First-principles data

At the SCAN+rVV10 level, Ti substituting for Sc in ScCo [Pm-3m] (1 in 16) (remark: doubtful: it includes the strain energy of another functional's geometry) shows a substitution energy of -0.37 eV.
At the r2SCAN level, Os at the Ru position in tetragonal Ce1 Ru1 Si3 [No. 107] (1 in 5) shows a substitution energy of 0.30 eV.
At the LDA level, V substituting for Ti in Ti2Ru [I4/mmm] (1 in 18) (remark: doubtful: it includes the strain energy of another functional's geometry) shows a substitution energy of 0.25 eV.
At the PET-OMAD-S (machine-learned potential) level, Hf at the Y position in orthorhombic Ni3 Y1 Zn2 [No. 65] (1 in 6) shows a substitution energy of 0.58 eV.
According to HSE06, Ta at the Ge position in rutile GeO₂ (1 in 16) (remark: doubtful) has a substitution energy of -1.63 eV.
According to SevenNet-0 (machine-learned potential), Se at the Br position in tetragonal Br2 I4 Pt1 Rb2 [No. 139] (1 in 8) has a substitution energy of 1.21 eV.
According to r2SCAN, S at the O position in rhombohedral Mg1 O6 Rh1 Sr2 [No. 148] (1 in 18) (remark: not the ground state) has a substitution energy of 2.85 eV.
According to PET-OMat-S (machine-learned potential), Al at the Ge position in rhombohedral B2 Ba1 Ge1 O6 [No. 148] (1 in 7) has a substitution energy of -2.81 eV.
At the PBEsol level, Te at the Se position (site 2 of 2) in trigonal Rb1 Se1 [No. 157] (1 in 18) shows a substitution energy of 0.26 eV.
At the HSE06 level, K at the Zr position in 1T-ZrTe₂ (1 in 9) (remark: doubtful: it includes the strain energy of another functional's geometry) shows a substitution energy of 4.01 eV.
At the r2SCAN level, Mn at the Ta position (3-fold site) in rhombohedral C3 Mo1 Nb1 Ta2 [No. 160] (1 in 8) shows a substitution energy of 0.41 eV.
At the HSE06 level, Na at the Cu position in hexagonal delafossite ScCuO₂ (1 in 8) shows a substitution energy of -0.96 eV.